Simulation summary

Task: estimate the GGA-PBEsol result for Ti2ZnSn [No. 47] (at 1.5 GPa).
Answer: a-axis lattice constant 2.913 Å, unit-cell edge length b 4.000 Å, c 5.664 Å, ρ 7.041 g/cm^3, average nearest-neighbor distance 2.746 Å and shortest Ti nearest-neighbour distance 2.670 Å

Q: What does PET-OMat-S (machine-learned potential) give for TaNb3N4 [No. 25] (+3% biaxial strain in the (001) plane) (remark: without LO-TO splitting)?
A: The maximum zone-center phonon frequency (no LO-TO splitting) is 598 cm^-1.

Q: What does GGA-PBE give for ZrTiO4 [No. 12]?
A: The a-axis lattice constant is 10.99 Å, the unit-cell edge length b is 3.918 Å, the c is 7.833 Å, the ρ is 4.286 g/cm^3, the average nearest-neighbor distance is 1.981 Å and the conventional unit-cell parameter β is 111.0 °.
In experiments on ZrTiO4 (orthorhombic, Pbcn), the density is 5.15 g/cm³ (theoretical density from unit cell).

Task: estimate the GGA-PBE result for a freestanding sheet of WHfTe4 (on the lattice of WMoTe4).
Answer: average nearest-neighbor distance 2.781 Å, thickness between the outermost atoms 3.872 Å and mean Hf-site bond distance (CN = 8) 3.002 Å

Q: What does LDA (VWN) give for fcc La?
A: The electronic DOS in a window of about ±0.2 eV centered on the Fermi energy is 1.843 states/eV per atom and the Fermi-surface average of v_F is 4.559 10⁵ m/s.

Task: estimate the GGA-PBE result for a sheet of MoSeTe (+2.4% biaxial strain in its plane) (remark: without LO-TO splitting).
Answer: maximum zone-center phonon frequency (no LO-TO splitting) 309 cm^-1

Q: What does PET-MAD-S 1.6 (machine-learned potential) give for CuAu-I-type Ga2AsSb?
A: The Hill-averaged shear modulus G_H is 35.05 GPa, the VRH-averaged elastic modulus E is 87.00 GPa, the C11 is 109.2 GPa, the C12 is 18.96 GPa, the C13 is 39.98 GPa and the C33 is 87.87 GPa.

Q: What does GGA-PBEsol give for HgZnTe2 [No. 115] (-4.5% uniaxial strain along [001]) (remark: without LO-TO splitting)?
A: The maximum zone-center phonon frequency (no LO-TO splitting) is 178 cm^-1.